[r2SCAN] Nb3Hg [P4/nmm, tetragonal]: net spin moment = 0.0 μB per atom
[r2SCAN with the RPA's correction] KAu5 [P6/mmm, hexagonal]: RPA-corrected average energy of a set of vacancies = 0.86 eV
[rev-vdW-DF2] AuC12F23 [P1, triclinic], no spin: theoretical density = 2.56 g/cc
[r2SCAN] CaGdAlO4 [I4mm, tetragonal]: net spin moment = 0.0 μB per atom
[r2SCAN+rVV10] Tl2Ta3HS6 [P63/mcm]: computed band gap = 0.0 eV
[HSE06] Al2Ge2O7 [C2/c, monoclinic], carriers: electrons: HSE06 electron effective mass along the lightest direction = 0.38 m₀, largest principal electron effective mass (HSE06) = 0.42 m₀, assured conduction-band density of states effective mass at the HSE06 level = 0.40 m₀, n-type Fermi surface complexity factor Nv*K* from HSE06 = 1, assured HSE06 conduction-band complexity factor = 1, smallest HSE06-calculated vertical energy difference between the electron band and the next band near the CB edge = 1.97 eV
[r2SCAN] Ti12V2Mo2N15 [Immm, orthorhombic]: enthalpy of formation = -1.7 eV per atom
[r2SCANh] NiTi11O24 [Immm, orthorhombic]: theoretical density = 4.40 g/cc, energy above the convex hull of competing phases = 50 meV atom⁻¹
[HSE06+D3] BAs [R3m, rhombohedral]: computed band gap = 1.9 eV [lab value: BAs (zincblende, F-43m): band gap = 1.82 eV]
[PBEsol] Pt2Zn(100) slab [Pmma, orthorhombic]: surface energy γ = 1.5 J m-2
[r2SCAN] ScAg2In(211) slab [Fm-3m, cubic]: work function φ = 3.9 eV
[r2SCAN] RbCuU2V2O12 [P2_1/c, monoclinic]: energy above the convex hull of competing phases = 32 meV atom⁻¹
[r2SCAN] Ni6GaSi [P4/mmm, tetragonal]: theoretical density = 8.71 g/cc, energy above the convex hull of competing phases = -2 meV atom⁻¹, cohesive energy Ec = 4.77 eV per atom, electronic DOS g(EF) = 0.62 per eV per atom
[r2SCAN] GdLu2H3O3 [Imm2, orthorhombic]: net spin moment = 0.0 μB per atom
[r2SCAN+rVV10] C4H4I2 [P-1, triclinic]: bulk modulus B = 10 GPa
[r2SCAN] Pd3AuS4 [P2/m, monoclinic]: shear modulus = 15 GPa, Young's modulus = 44 GPa
[r2SCAN] Gd7Rh17 [P-43m], (100) surface: work function φ = 4.0 eV
[r2SCAN] Ir5Si4 [P4/m, tetragonal]: bulk modulus B = 258 GPa
[r2SCAN] Ti2Au2BN [P-3m1], (0001) surface: surface energy γ = 0.9 J m-2
[r2SCAN+rVV10] Sn3Te4 [R-3m]: theoretical density = 6.44 g/cc, energy above the convex hull of competing phases = -1 meV atom⁻¹, cohesive energy Ec = 3.17 eV per atom, electronic DOS g(EF) = 0.56 per eV per atom
[r2SCAN] Tb3Ir2Ge3 [Cmcm, orthorhombic]: shear modulus = 56 GPa, Young's modulus = 144 GPa
[r2SCAN] LaCo4AlO3N [P4mm]: theoretical density = 6.78 g/cc, cohesive energy Ec = 5.41 eV per atom, electronic DOS g(EF) = 0.231 per eV per atom
[r2SCAN] KSrIrTaO6 [F-43m, cubic]: shear modulus = 105 GPa, Young's modulus = 270 GPa
[r2SCAN] Rh5Cu3Ga11(11-23) slab [R3m, rhombohedral]: surface energy γ = 1.3 J m-2